{"compound": "InGaZnO₄", "space_group": "P2/m", "system": "interstitial fluorine, ordered cations, spin moment of 1 μB in the 0 charge state and 0 μB in the -1 charge state", "method": "r2SCAN", "remark": "from an extrapolated curve; such values missed their lab check", "lattice relaxation energy in charge state 0, starting from the relaxed structure of charge state -1 [eV]": 0.94, "Huang–Rhys S of the final charge state 0 after a vertical transition at the geometry of charge state -1": 45}
{"compound": "a rearranged form of amorphous SiO2 with F, after replacing 4.1 O per nm² by 2 F each", "system": "1.45 nm² cell", "method": "r2SCAN+rVV10", "remark": "a rebuilt layer, which a real surface needn't reach; one patch of a glass that a learned potential made", "back bonds broken per computational cell": 1}